Computed values

- a free-standing (001) film of 6 cation layers cut from polar orthorhombic (Pca21) HfO2, polar axis c, 1×2 cell, with 2 × (OH⁻ added on the positive face and H⁺ added on the negative face), doped with 1 Ba for Hf and 1 O vacancy per 52 Å² cell, dopants in the outermost cation layer at the polarization's negative face: one-shot HSE06 on r2SCAN+rVV10 orbitals and geometries (remark: not checked against measurements) solution energy (taking up rock-salt BaO and giving off monoclinic HfO2) -2.266 eV per Ba